DFT results

CdZnSSe (#156), (11-20) surface, 8.2 Å thick film
functional: PBE
γ_surf: 0.17 J m⁻²

ordered Ga0.2Al0.8Sb (#44), (100) surface, 6.5 Å thick film
functional: r²SCAN+D4
remark: doubtful: it includes the strain energy of another functional's geometry
γ_surf: 0.75 J m⁻²

NbVO5 (Cm), (010) surface, 9.3 Å film
functional: SevenNet-l3i5 (machine-learned potential)
γ_surf: 0.55 J m⁻²

TaNbAsP (#44), (010) surface, 6.8 Å thick film
functional: PBEsol
γ_surf: 2.73 J m⁻²